* Cd2Hg3Te5 (space group I-4m2): PBEsol formation energy -0.2 eV per atom
* Ga5B3N7Sb (space group P3m1): MACE-MPA-0 (machine-learned potential) (remark: doubtful: it includes the strain energy of another functional's geometry) formation energy -0.3 eV per atom
* Cd₄Sn₃S₇ (space group Imm2): PBEsol formation energy -0.5 eV per atom
* Sr₈Ir₄Fe₃Co (space group R3m): rVV10 (remark: doubtful: it includes the strain energy of another functional's geometry) formation energy -0.1 eV per atom
* Co4CuNiAl2 (space group Cmmm): LDA (remark: doubtful: it includes the strain energy of another functional's geometry) formation energy -0.2 eV per atom
* Sc₂GeSe₄ (space group P1), P1 order with 61% unlike pairs: PBEsol formation energy -1.3 eV per atom
* MnS5F (space group C2): r²SCAN+rVV10 (remark: doubtful: it includes the strain energy of another functional's geometry) formation energy -0.6 eV per atom
* Mn₇NiN₂ (space group P4/mmm): MACE-MPA-0 (machine-learned potential) formation energy -0.2 eV per atom
* Ca₂Al₂SiGeO₈F₂ (space group C2): PBEsol formation energy -3.0 eV per atom
* Ti₂Mn₂Co₂GaAl (space group P-4m2): LDA formation energy -0.4 eV per atom
* TiPt₂Al₄ (space group R-3m): r²SCAN formation energy -0.9 eV per atom
* TiZrW₂C₄ (space group P2/m): PET-OMAD-S (machine-learned potential) formation energy -0.5 eV per atom
* La4PdO7 (space group C2/m): PBEsol formation energy -3.1 eV per atom
* Co₅CuIn₆ (space group Cmmm): PBEsol formation energy 0.1 eV per atom
* ordered Pt₃Te₀.₅Se₃.₅ (space group Cm): rev-vdW-DF2 (remark: doubtful: it includes the strain energy of another functional's geometry) formation energy -0.3 eV per atom
* ordered GaTe₀.₅Se₀.₅ (space group P-6m2), P-6m2 order with 0% unlike pairs: vdW-DF-cx (remark: doubtful: it includes the strain energy of another functional's geometry) formation energy -0.4 eV per atom
* ordered Ba₀.₅Ca₀.₅F (space group R-3m): r²SCAN formation energy -3.1 eV per atom
* CdTl4P4Se (space group R3m): PBEsol formation energy 0.1 eV per atom
* C10H6As4Se4 (space group Fmmm): rVV10 formation energy 0.3 eV per atom
* ZrSn3S7Te (space group P3m1): rev-vdW-DF2 formation energy -0.7 eV per atom
* NbRh (space group Cmmm): SOGGA formation energy -0.4 eV per atom
* MgNi₂Al (space group P4/mmm): TM (remark: doubtful: it includes the strain energy of another functional's geometry) formation energy -0.4 eV per atom
* MnRuI₆ (space group C2/m): mBEEF (remark: doubtful: it includes the strain energy of another functional's geometry) formation energy -0.3 eV per atom
* Au₂AgSb (space group P4/mmm): SevenNet-l3i5 (machine-learned potential) formation energy 0.1 eV per atom
* AlB2-type hafnium diboride: RPA@r²SCAN formation energy -1.0 eV per atom [experimental value: formation enthalpy = -335.98 kJ/mol (AlB2 type, 298 K)]
* CsIrS₂ (space group P6₃/mmc): WC (remark: doubtful: it includes the strain energy of another functional's geometry) formation energy -0.7 eV per atom
* Pb5S2SeTe2 (space group I4mm): LAK formation energy -0.6 eV per atom
* CsKH2I4 (space group I422): HSE06 formation energy -0.9 eV per atom
* NbCo₂Al (space group P4/mmm): r²SCAN formation energy -0.3 eV per atom
* AlGaSe2Te (space group R3m): rev-vdW-DF2 formation energy -0.5 eV per atom
* YAl₃O₆ (space group R-3): r²SCAN formation energy -3.3 eV per atom
* ordered TiSe₁.₇₅Te₀.₂₅ (space group P3m1): MACE-MPA-0 (machine-learned potential) (remark: doubtful: it includes the strain energy of another functional's geometry) formation energy -1.1 eV per atom